First-principles data

Task: estimate the DD-PBE0 on HSE06 geometries result for Ti on Hf's site next to interstitial N in monoclinic HfO2 (space group P21/c) (charge +2, spin 1/2, about C1 symmetry, nucleus: Hf with 7 O at 2.03 to 2.43 Å, 3.23 Å from the atom with the most spin) (remark: the isotropic part lacks core polarization).
Answer: Hf-177 isotropic HFCC 13.2 MHz and axial part (A∥ − A_iso)/2 of the ¹⁷⁷Hf hyperfine tensor 1.35 MHz